Calculated properties

r2SCAN meta-GGA run on monoclinic zirconium oxide in P21/c, substitutional Si impurity at the Zr site, neutral, Si relaxed off-center finished: distance from Si to O (the nearest O among the neighbors of Si and of its starting site) = 1.64 Å, stretching force constant between Si and O (the nearest O among the neighbors of Si and of its starting site) = 20.0 eV/Å², distance from Si to O (the 2nd nearest O among the neighbors of Si and of its starting site) = 1.66 Å, stretching force constant between Si and O (the 2nd nearest O among the neighbors of Si and of its starting site) = 17.7 eV/Å², distance from Si to O (the 3rd nearest O among the neighbors of Si and of its starting site) = 1.69 Å, stretching force constant between Si and O (the 3rd nearest O among the neighbors of Si and of its starting site) = 13.5 eV/Å²